calcium orthotellurate (Ca3TeO6) [P21/c], CB electrons by r2SCAN + spin-orbit coupling => thermopower at 300 K for a doping level of 1e+18 cm⁻³ -429 μV/K, thermopower at 300 K for a doping level of 1e+19 cm⁻³ -239 μV/K, thermopower at 300 K for a doping level of 1e+20 cm⁻³ -102 μV/K, thermopower at 300 K for a doping level of 1e+21 cm⁻³ -45 μV/K
Mg2TiSnO6 [R3], hole carriers by HSE06 + spin-orbit coupling => thermopower at 300 K for a doping level of 1e+18 cm⁻³ 799 μV/K, thermopower at 300 K for a doping level of 1e+19 cm⁻³ 601 μV/K, thermopower at 300 K for a doping level of 1e+20 cm⁻³ 403 μV/K, thermopower at 300 K for a doping level of 1e+21 cm⁻³ 211 μV/K
ZnGa3ON3 [P1], hole carriers by r2SCAN + spin-orbit coupling => thermopower at 300 K for a doping level of 1e+18 cm⁻³ 609 μV/K, thermopower at 300 K for a doping level of 1e+19 cm⁻³ 412 μV/K, thermopower at 300 K for a doping level of 1e+20 cm⁻³ 227 μV/K, thermopower at 300 K for a doping level of 1e+21 cm⁻³ 89 μV/K
NaAsS2 [P21/c], hole carriers by r2SCAN + spin-orbit coupling => thermopower at 300 K for a doping level of 1e+18 cm⁻³ 621 μV/K, thermopower at 300 K for a doping level of 1e+19 cm⁻³ 424 μV/K, thermopower at 300 K for a doping level of 1e+20 cm⁻³ 237 μV/K, thermopower at 300 K for a doping level of 1e+21 cm⁻³ 96 μV/K
K2Zr(BO3)2 [R-3m], CB electrons by r2SCAN + spin-orbit coupling => thermopower at 300 K for a doping level of 1e+18 cm⁻³ -512 μV/K, thermopower at 300 K for a doping level of 1e+19 cm⁻³ -316 μV/K, thermopower at 300 K for a doping level of 1e+20 cm⁻³ -139 μV/K, thermopower at 300 K for a doping level of 1e+21 cm⁻³ -39 μV/K
magnesium alanate (MgAl2H8) [P-3m1], hole carriers by HSE06 + spin-orbit coupling => thermopower at 300 K for a doping level of 1e+18 cm⁻³ 686 μV/K, thermopower at 300 K for a doping level of 1e+19 cm⁻³ 488 μV/K, thermopower at 300 K for a doping level of 1e+20 cm⁻³ 292 μV/K, thermopower at 300 K for a doping level of 1e+21 cm⁻³ 124 μV/K
BaCu2GeS4 [P3121], hole carriers by HSE06 + spin-orbit coupling => thermopower at 300 K for a doping level of 1e+18 cm⁻³ 527 μV/K, thermopower at 300 K for a doping level of 1e+19 cm⁻³ 331 μV/K, thermopower at 300 K for a doping level of 1e+20 cm⁻³ 145 μV/K, thermopower at 300 K for a doping level of 1e+21 cm⁻³ 47 μV/K
TiRuIrGa [F-43m], hole carriers by r2SCAN + spin-orbit coupling (remark: The undoped crystal's own electrons and holes change the coefficient by 10 μV/K or more up to 10¹⁹ per cm³ at 300 K, up to 10²⁰ at 600 K and up to 10²⁰ at 900 K, and the second set's often at heavier doping and lower temperature too. Those values hang on the gap, and on giving electrons and holes the same relaxation time. HSE06 gives these bands a gap of 0.52 eV) => thermopower at 300 K for a doping level of 1e+18 cm⁻³ 25 μV/K, thermopower at 300 K for a doping level of 1e+19 cm⁻³ 87 μV/K, thermopower at 300 K for a doping level of 1e+20 cm⁻³ 70 μV/K